DFT results

melt-quenched amorphous (Al₂O₃)₀.₄(Ta₂O₅)₀.₁₃₈(TiO₂)₀.₂₆₂(SiO₂)₀.₂ / r2SCAN+rVV10 (remark: a learned potential made the glass) / mean Born charge (Al) 3.01 e / mean Born charge (O) -2.05 e / mean Born charge (Si) 3.60 e / mean Born charge (Ta) 5.34 e / mean Born charge (Ti) 4.45 e
amorphous Hf62Zr38 oxide / r2SCAN+rVV10 (remark: a learned potential made the glass) / mean Born charge (Hf) 5.04 e / mean Born charge (O) -2.54 e / mean Born charge (Zr) 5.13 e
amorphous Si80Na15Zn5 oxide / r2SCAN+rVV10 (remark: a learned potential made the glass) / mean Born charge (Na) 1.10 e / mean Born charge (O) -1.62 e / mean Born charge (Si) 3.17 e / mean Born charge (Zn) 1.86 e
melt-quenched amorphous (ZnO)₀.₅₁(SiO₂)₀.₃(WO₃)₀.₁₉ / r2SCAN+rVV10 (remark: a learned potential made the glass) / mean Born charge (O) -1.79 e / mean Born charge (Si) 3.28 e / mean Born charge (W) 4.68 e / mean Born charge (Zn) 2.21 e
melt-quenched amorphous Ge₂₀As₁₉Se₃₇S₂₄ (at.%) / r2SCAN+rVV10 (remark: a learned potential made the glass) / mean Born charge (As) 1.29 e / mean Born charge (Ge) 2.55 e / mean Born charge (S) -1.47 e / mean Born charge (Se) -1.11 e
melt-quenched amorphous SnO₂–ZnO (69 mol% SnO₂, 31 mol% ZnO) / r2SCAN+rVV10 (remark: a learned potential made the glass) / mean Born charge (O) -2.06 e / mean Born charge (Sn) 4.06 e / mean Born charge (Zn) 2.20 e
amorphous Y37Hf33Zr30 oxide / r2SCAN+rVV10 (remark: a learned potential made the glass) / mean Born charge (Hf) 4.87 e / mean Born charge (O) -2.50 e / mean Born charge (Y) 3.87 e / mean Born charge (Zr) 5.00 e
melt-quenched amorphous As₃₁Te₅₀Se₁₉ (at.%) / r2SCAN+rVV10 (remark: a learned potential made the glass) / mean Born charge (As) 1.31 e / mean Born charge (Se) -1.44 e / mean Born charge (Te) -0.24 e